Computed values

Calculations on a parallel-stacked BN bilayer with the top-layer anions directly above the bottom-layer cations (biaxially strained by -2%, stacking written from the bottom layer up, anion sites capitalized) with r2SCAN+rVV10 (remark: not checked against measurements; the conduction edge is a shallow state that may depend on the vacuum's width) yield a computed bandgap energy of 5.17 eV.

With ωB97X-D3(BJ), we obtain for the transition state of the gas-phase ligand exchange Rh(acac)(cod) + SiH2Cl2 → Rh(cod)Cl + SiH2ClOC(CH3)(CHC(CH3)(O)) (singlet path; acac: acetylacetonate, cod: 1,5-cyclooctadiene) a r(Si–O) for the bond being formed of 1.79 Å and a Si–O Mayer bond order (forming bond) of 0.70.

With ωB97X-D3(BJ), we obtain for gaseous SiH3Br⁺ (doublet, cation of: bromosilane) a charge on the Si atom from Hirshfeld population analysis (HPA) of 0.50 e, a minimum Hirshfeld charge on a single H atom of 0.00 e, a highest q_Hirshfeld among the H atoms of 0.01 e, a charge on the Br atom from Hirshfeld population analysis (HPA) of 0.49 e, a Hirshfeld atomic spin population of silicon of 0.04 and a lowest Hirshfeld atomic spin density among the H atoms of 0.01.

With B3LYP-D4/C-PCM, we obtain for the InN model cluster In(OH)2(H2O)-NH2 at the first transition state of its indium–nitrogen bond cleavage by HF in aqueous medium (3 further explicit waters, etchant at 1 mol/L, a path on which the metal first binds the new group; at this point: In-F forms) an In–N_LG distance (LG: leaving group) of 2.213 Å, a magnitude of the unstable-mode frequency of 80 cm-1, a bond-forming In–F distance of 2.873 Å and an angle of the bond being formed to the leaving-group bond of 67 degrees.

Calculations on substitutional N on the O site in cuprite Cu2O (charge -1, atom: Cu with 1 N at 1.81 Å and 1 O at 1.87 Å, 1.8 Å from the defect) with HSE06 ΔSCF on r2SCAN geometries (remark: such values missed their lab check, which had only other elements) yield a Cu 2p core-electron binding energy shift (ΔCEBE) relative to the pristine lattice of -0.78 eV.

With transition-state theory on ωB97M-V//r2SCAN+rVV10, we obtain for the etch step (*O)2SiF2 + HF(g) → (*O)SiF3 + *OH (HF breaking the Si-O back bond, with a neighbouring group of the surface as the proton's relay; once the site has reacted with 1 HF) on OH-terminated a-SiO2, 4.1 OH/nm² (1.45 nm² cell, Si site starting with 1.57 and 1.58 Å bonds to F and 1.59 and 1.61 Å bonds to O) (remark: r2SCAN+rVV10 missed its lab check on barriers; a lower path may exist; one patch of a glass that a learned potential made; one site of one small amorphous model; the surface is metastable, as it has a lower form) a log10 of the rate per empty site in s⁻¹ for gas-phase reactant at 1 Torr crossing the barrier at 25 °C of -22.6, a log10 of the rate per empty site in s⁻¹ for gas-phase reactant at 1 Torr crossing the barrier at 250 °C of -11.7, a log10 of the rate per empty site in s⁻¹ for gas-phase reactant at 1 Torr crossing the barrier at 600 °C of -5.9, a log10 k_ads→TS (s⁻¹) at 25 °C, adsorbed state as reactant of -21.8, a log10 k_ads→TS (s⁻¹) at 250 °C, adsorbed state as reactant of -7.0 and a log10 k_ads→TS (s⁻¹) at 600 °C, adsorbed state as reactant of 0.9.

Calculations on Ge⁻ formation from gas-phase GeS⁻ by sulfur atom loss with ωB97M-V//ωB97X-D3(BJ) (remark: not checked against measurements) yield a reaction energy for dissociation at 0 K of 5.02 eV.

Calculations on rutile TiO2 with 4 Al for Ti and 2 O vacancies in 12 formula units (one quasi-random cell, stress-free) with GGA-PBEsol (remark: not checked against measurements) yield an energy relative to 0.667 rutile TiO2 + 0.167 corundum Al2O3 of 278.4 meV per formula unit.

With GGA-PBEsol, we obtain for N at an interstitial site in Au (lowest-energy structure on the migration pathway) (remark: this method missed its lab check) a principal value of the isotropic elastic dipole tensor, P (positive = expansive) of 13.9 eV.

With HSE06 hybrid DFT, we obtain for wurtzite AlN co-doped with Ga (8.33% of cation sites) and Lu (8.33% of cation sites) (fully relaxed, single Al40Ga4Lu4N48 SQS, single domain) (remark: the same calculation in r2SCAN+rVV10 missed its lab check) a d33 of 6.6 pm/V, a d31 of -2.7 pm/V, a d15 of -3.1 pm/V and a film piezoelectric modulus d33,f under substrate clamping, along c of 4.69 pm/V.

With rev-vdW-DF2//r2SCAN+rVV10, we obtain for HNMe2 adsorbed on hydroxylated bixbyite Y2O3(111), with 3.1 bridging OH per nm² (coverage 0.52 × 10¹⁴ cm⁻², molecular state) (remark: not checked against measurements) an adsorption energy, defined as E(adsorbate/surface) − E(surface) − E(free adsorbate) of -0.98 eV.

With ωB97M-V//r2SCAN+rVV10, we obtain for the reaction GeH2(g) + H* → GeH3* (insertion in a surface bond) at a surface Ge atom on hydrogen-covered germanium (110) surface (slab model with a 1.36 nm² lateral cell) (remark: not checked against measurements) an E_ads of the unreacted molecule (negative = bound) of -0.69 eV and an E_rxn (product vs. separated reactants) of -2.10 eV.

With HSE06 on r2SCAN geometries, we obtain for an O atom (bonded to 1 In, 1 Ga and 1 Zn at 1.84 to 2.20 Å) in low-density amorphous structure of InGaZnO4 at 5.24 grams per cubic centimetre (undefected host, quenched structure no. 4) (remark: such values missed their lab check; a learned potential made the glass) a ¹⁷O quadrupolar coupling constant C_Q of 3.96 MHz.

With r2SCAN on HSE06 geometries, we obtain for an indium–phosphorus divacancy in InP (charge -1, spin 1/2, about C3v symmetry, nucleus: P with 4 In at 2.53 to 2.58 Å, 2.53 Å from the atom with the most spin, mean of 3 alike) (remark: this charge is never the stable one; the isotropic part lacks core polarization) an isotropic ³¹P hyperfine coupling constant of 35.5 MHz and a dipolar ³¹P hyperfine coupling T (A∥ = A_iso + 2T) of 10.8 MHz.

Calculations on wurtzite GaN with Lu on 33.3% of the cation sites (stress-free, one quasi-random Ga32Lu16N48 cell) with GGA-PBEsol (remark: not checked against measurements) yield a thickness coupling coefficient kt² of 10.3 %.

Calculations on the gas-phase protolysis Rh(C2H4)2Cp + HI → Rh(C2H4)2I + CpH with ωB97X-D3(BJ) yield a r(Rh–C) of the reacting bond in the first reactant of 2.20 Å, a Mayer bond order of the first reactant's reacting rhodium–carbon bond of 1.83, a net charge on the Rh atom in reactant 1 by Hirshfeld partitioning of 0.37 e, a second reactant's reacting H–I bond length of 1.61 Å and a H-I Mayer BO (reacting bond, reactant 2) of 0.99.